Calculated properties

r2SCAN0 gives Ca9 O32 Sr23 (space group #123) a magnetic moment of 0.0 μB per atom.

B3LYP predicts that C1 O15 Zn16 (space group #8) has a magnetic moment of 0.0 μB per atom.

r2SCAN+rVV10 predicts that Ag1 Al3 Ca3 Ge2 (space group #189) has a magnetic moment of 0.0 μB per atom.

r2SCAN meta-GGA predicts that Cu3 Si2 Sr1 (space group #12) has a magnetic moment of 0.0 μB per atom.

r2SCAN meta-GGA gives In2 S2 Se1 (space group #109) a magnetic moment of 0.0 μB per atom.

r2SCAN meta-GGA gives Ga1 In1 Mg1 S4 (space group #82) a magnetic moment of 0.0 μB per atom.

r2SCAN+rVV10 gives F6 Hg1 Mg2 (space group #162) a magnetic moment of 0.0 μB per atom.

HSE06 hybrid DFT gives Cd3BeSe4 (space group I-42m) a magnetic moment of 0.0 μB per atom.

r2SCAN meta-GGA predicts that Mg2 N3 V1 (space group #15) has a magnetic moment of 0.0 μB per atom.

HSE06 hybrid DFT gives Al3 Cr4 Mg4 S16 Sb1 (space group #10) a magnetic moment of 0.0 μB per atom.

DFT (PBEsol) predicts that Ni6 Pt1 Sb1 (space group #225) has a magnetic moment of 0.0 μB per atom.

r2SCAN meta-GGA gives Nb3 Ni1 S6 (space group #182) a magnetic moment of 0.0 μB per atom.

r2SCAN meta-GGA gives B2 Co5 Mn2 Si1 (space group #127) a magnetic moment of 1.0 μB per atom.

r2SCAN+D4 predicts that Cd(C₄H₄N₂)(SCN)₂ (space group #11) has a magnetic moment of 0.0 μB per atom.

r2SCAN meta-GGA gives Ca3 N3 Ni4 Si4 (space group #139) a magnetic moment of 0.0 μB per atom.

HSE06 hybrid DFT gives Ba1 O6 Ta2 (space group #55) a magnetic moment of 0.0 μB per atom.